SrPd4Bi2 in P4_2/mnm
functional: r²SCAN
reflectance at 450 nm: 49 %
reflectance at 550 nm: 56 %
reflectance at 633 nm: 62 %
reflectance at 650 nm: 63 %

Cu17Mg7O24 in Pmm2
functional: r²SCAN+U
valence band edge splitting ΔE_v between spin channels: 0.33 eV
onset of opposite-spin states above the bottom of the conduction band: 0.35 eV

Cs2AlF5 in Pmn2_1
functional: r²SCAN
hole eff. mass (a direction): 28 m0

Sr4Fe3O10 in I4/mmm
functional: r²SCAN+U
magnetization M: 0.71 Bohr magnetons per atom

BaRh2GeP in I4mm
functional: r²SCAN
bulk modulus: 84 GPa

Ba4Se2BrCl in P2/m
functional: r²SCAN+rVV10
density of electronic states at ε_F: 0.43 per eV per atom

Cs8Au5I in I-4
functional: r²SCAN
calculated E_gap: 0.00 eV

Li2ZrTiRh2Sn2 in P-4m2
functional: HSE
calculated min. direct gap: 1.79 eV
calculated band gap including spin-orbit coupling: 1.54 eV
calculated lowest direct energy gap with spin–orbit effects: 1.75 eV

GdPdSi in Pmmn
functional: r²SCAN
avg. Bader vol. (Gd): 16.9 Å³
avg. Bader vol. (Pd): 21.5 Å³
avg. Bader vol. (Si): 18.9 Å³

Rb2KPbF8 in P2/m
functional: r²SCAN
magnetization M: 0.08 Bohr magnetons per atom

Y6Ru5Ag in Immm
functional: r²SCAN
intraband plasma frequency: 4.81 eV
RMS Fermi velocity: 5.80 ×10⁵ m/s
ρ_0 × λ: 13.0 ×10⁻¹⁶ Ω m²
lowest plasma frequency ω_p: 4.77 eV
max. plasma freq.: 4.86 eV
product of resistivity and electron mean free path along the most favourable axis: 12.5 ×10⁻¹⁶ Ω m²

FeCo4 in I4/m
functional: r²SCAN
avg. Bader vol. (Fe): 10.6 Å³
avg. Bader vol. (Co): 11.3 Å³

RbEu(NH2)3 in C2/c
functional: r²SCAN
d(log moment)/d(log volume): -0.05
modulus of hydrostatic compression: 9.3 GPa

Ba2MnNbO6 in Pnma
functional: r²SCAN+U
cell volume per atom: 13.5 Å³/atom

Y3Pd7Ag2 in R-3m
functional: r²SCAN
Fermi-level DOS projected onto Y 4d orbitals (per eV per Y atom): 0.55
Fermi-level DOS projected onto Pd 4d orbitals (per eV per Pd atom): 0.19
Fermi-level DOS projected onto Ag 4d orbitals (per eV per Ag atom): 0.036

TiPtZn2 in P21/m
functional: r²SCAN
hyperbolic bandwidth: 0.00 eV
mean ε2 over 800–2500 nm (interband only, no Drude term): 43

C7H14Br2O3 in Pmn2_1
functional: r²SCAN+rVV10
ΔE_f: -0.34 eV atom⁻¹

Ba4Mn3O10 in Cmce
functional: r²SCAN+U
avg. Bader vol. (Ba): 22.6 Å³
avg. Bader vol. (Mn): 6.6 Å³
avg. Bader vol. (O): 12.9 Å³

Ta5Se2 in I4/mmm
functional: r²SCAN+rVV10
remark: metallic, and in good metals electrons carry most of the heat
Wiedemann–Franz estimate of the electron thermal conductivity in r2SCAN at 300 K: 12 W/m-K
K/μ: 1.91
compressional wave velocity: 3.36 km/s
shear sound velocity: 1.87 km/s
mean sound speed: 2.08 km/s
Debye temperature: 233 K
glass limit of κ_lat: 0.56 W/m-K

TiCu4Sn in F-43m
functional: r²SCAN
reflectance at 450 nm: 61 %
reflectance at 550 nm: 63 %
reflectance at 633 nm: 70 %
reflectance at 650 nm: 71 %

SnIrTe in P2_1/c
functional: r²SCAN shifted to the HSE06 gap
refractive index along the b axis at 589 nm: 4.53
refractive index for 589 nm light polarised at an angle of 12° to the a-axis: 4.57
refractive index n for 589 nm light polarised at 37° to the c axis: 5.03

NiCu7 in Fm-3m
functional: r²SCAN
colour parameter L*: 86
redness (a*): 0.00
colour coordinate b*: 7
metric chroma C*_ab: 7

Mg3Pt2Si4 in C2/m
functional: r²SCAN
total DOS at the Fermi energy calculated with SOC: 0.28 per eV per atom
cohesive energy per atom with spin-orbit coupling (SOC): 4.24 eV atom⁻¹

SrGeV2O8 in C2/c
functional: HSE
calculated min. direct gap: 4.96 eV
calculated band gap including spin-orbit coupling: 4.73 eV

SrPd4Zn8 in I4/mmm
functional: r²SCAN
reflectance at 450 nm: 55 %
reflectance at 550 nm: 67 %
reflectance at 633 nm: 72 %
reflectance at 650 nm: 73 %

Hf5Zn4In in P4/mmm
functional: r²SCAN
single-crystal elastic constant C11: 153 GPa
single-crystal elastic constant C12: 99.1 GPa
single-crystal elastic constant C13: 110 GPa
single-crystal elastic constant C33: 133 GPa
single-crystal elastic constant C44: 81.0 GPa
single-crystal elastic constant C66: 77.1 GPa

NdCrOS2 in C2/m
functional: r²SCAN
electron mass 5° off the ab-plane normal: 0.73 m0
effective electron mass in the b direction: 2.8 m0
electron effective mass along a direction 5° from [100]: 6.0 m0

Sr2PtGe2 in C2/m
functional: r²SCAN
intraband plasma frequency: 3.14 eV
RMS Fermi velocity: 4.61 ×10⁵ m/s
ρ_0 × λ: 25.1 ×10⁻¹⁶ Ω m²
lowest plasma frequency ω_p: 1.84 eV
max. plasma freq.: 4.24 eV
product of resistivity and electron mean free path along the most favourable axis: 14.3 ×10⁻¹⁶ Ω m²

Tl2Ag2TeS4 in C2/m
functional: r²SCAN
cell volume per atom: 24.0 Å³/atom

La2Ir3AlSi4 in P-4m2
functional: r²SCAN
calculated E_gap: 0.00 eV

C20H14ClNO2 in P-1
functional: r²SCAN with spin–orbit coupling
E_g (r2SCAN+SOC): 2.35 eV

inverse Heusler Fe2CoAl
functional: r²SCAN with spin–orbit coupling
spin magnetization: 1.53 T